DFT results

When adsorbed Si3H8 on Me-amd-precovered (1.9 nm⁻²) Ni/Si-terminated NiSi(111) (1.54 nm² cell, Me-amd: N,N'-dimethylacetamidinate) is calculated with optB88-vdW//rev-vdW-DF2 (remark: the search may have missed a lower arrangement of the layer; a rough estimate, and no saddle), the penetration barrier through the adlayer, relative to the gas-phase molecule is 0.20 eV.